Compound	Space group	System	Functional	Remark	Energy of substitution [eV]
rhombohedral Hf₂InN	R-3m	arsenic substituting for nitrogen, 1 out of 7	MACE-MPA-0 (machine-learned potential)	-	3.4
monoclinic BaC₂	C2/c	strontium substituting for barium, 1 out of 8	HSE06	-	0.0
monoclinic ZrPtSe₄	C2/m	phosphorus substituting for selenium (next to 3 Pt), 1 out of 24	r2SCAN+D3(BJ)	-	0.7
tetragonal ZrS	P4/nmm	iridium substituting for zirconium, 1 out of 16	r2SCAN+SOC	doubtful: it includes the strain energy of another functional's geometry	2.0
orthorhombic SrSnO₃	Imma	iron substituting for tin, 1 out of 6	WC	doubtful: it includes the strain energy of another functional's geometry	1.5
4H-SiC	P63mc	As substituting for C (site 2 of 2), 1 in 36	MACE-MPA-0 (machine-learned potential)	-	3.1
monoclinic Ga₇P₃Sb₄	Cm	cadmium substituting for gallium (site 1 of 7), 1 out of 21	LDA	doubtful: it includes the strain energy of another functional's geometry	0.8
orthorhombic LaCuO₃	Ama2	neodymium substituting for lanthanum, 1 out of 6	MACE-MPA-0 (machine-learned potential)	-	0.2
CaLa2Pd3	P4/mmm	Y substituting for La, 1 in 8	PBEsol	-	-0.3
tetragonal Na₃AuO₂	P4₂/mnm	manganese substituting for gold, 1 out of 8	r²SCAN	-	-1.0
rhombohedral CaY₂ZrO₆	R3	lutetium substituting for yttrium (site 2 of 2), 1 out of 8	r²SCAN	-	0.1
rhombohedral AgCuF₆	R-3	zinc substituting for copper, 1 out of 4	PBEsol	doubtful: two programs disagree under PBEsol	-1.6
trigonal NbW₃Se₇Te	P3m1	phosphorus substituting for selenium (site 4 of 7), 1 out of 21	r2SCAN+SOC	doubtful: it includes the strain energy of another functional's geometry	1.5
trigonal Zr₂Pd₄ZnAl	P-3m1	cobalt substituting for palladium (next to 4 Pd, 3 Zn and 4 Zr), 1 out of 16	r²SCAN	-	1.2
triclinic Cu₃Nb₂O₈	P-1	molybdenum substituting for niobium, 1 out of 4	PBEsol	not the ground state	1.7
hexagonal Nb₄GeC₂Sb	P-6m2	silicon substituting for germanium, 1 out of 4	HSE06	-	0.0